Cu5Pt7 in Pmm2, #25, Co_{Pt} (site 5 of 5), x_Co = 7.14% | DFT (r2SCAN) | lattice constant a: 2.715 Å | lattice constant b: 8.096 Å | lattice constant c: 7.489 Å | mean distance from the doped site to its 12 nearest neighbours: 2.698 Å | change in volume per atom: -0.936 %
Ti4BaO6 in P4/mmm, #123 | DFT (r2SCAN) | lattice constant a: 4.009 Å | lattice constant c: 8.234 Å
Pt2W in Immm, #71, Cd_{W}, 1 in every 9 substituted | DFT (r2SCAN) | lattice constant a: 2.782 Å | lattice constant b: 3.952 Å | lattice constant c: 8.360 Å | mean distance from the doped site to its 12 nearest neighbours: 2.829 Å | change in volume per atom: 1.020 %
CaHfIr in P4/nmm, Nb substituting for Hf, 1 in 8 | DFT (r2SCAN) | lattice constant a: 4.508 Å | lattice constant c: 7.171 Å | mean distance from the doped site to its 4 nearest neighbours: 2.573 Å | change in volume per atom: -0.520 %
stannite Cu2HgSiTe4 in I-42m | DFT (r2SCAN) | lattice constant a: 6.152 Å | lattice constant c: 11.84 Å; vs experimental value: a = 6.092, c = 11.831 Å (stannite, 300 K)
Sn3CdMg2O6 in P1, #1, F_{O} (site 2 of 3), 1 in every 12 substituted | r²SCAN+D3(BJ) | lattice constant a: 5.365 Å | lattice constant b: 5.441 Å | lattice constant c: 7.761 Å | mean distance from the doped site to its 4 nearest neighbours: 2.369 Å | change in volume per atom: 0.794 %
Al2Ga3N4P in Cm, #8, Sn_{Ga} (next to 4 N), 1 in every 9 substituted | DFT (r2SCAN) | lattice constant a: 5.708 Å | lattice constant b: 3.295 Å | lattice constant c: 13.76 Å | mean distance from the doped site to its 4 nearest neighbours: 2.162 Å | change in volume per atom: 2.473 %
RuPbBa2O6 in I4/m, #87 | DFT (r2SCAN) | lattice constant a: 5.934 Å | lattice constant c: 8.488 Å
Co5W in Pm, #6 | DFT (r2SCAN) | lattice constant a: 2.566 Å | lattice constant b: 4.110 Å | lattice constant c: 6.685 Å | density: 11.48 g/cm³ | mean distance to the nearest neighbour: 2.446 Å | mean distance from W to its 12 nearest neighbours: 2.576 Å
In2AgAsSe2 in I-4m2, #119 | DFT (r2SCAN) | lattice constant a: 4.273 Å | lattice constant c: 18.57 Å | density: 5.588 g/cm³ | mean distance to the nearest neighbour: 2.634 Å | shortest distance between two atoms: 2.629 Å
Al4CoSc2Ge2 in I4/mmm, #139 | DFT (r2SCAN) | lattice constant a: 4.013 Å | lattice constant c: 18.77 Å
Ca2TeCl2 in P-3m1, #164 | DFT (r2SCAN) | lattice constant a: 4.488 Å | density: 3.277 g/cm³ | mean distance to the nearest neighbour: 2.889 Å | shortest distance between two atoms: 2.810 Å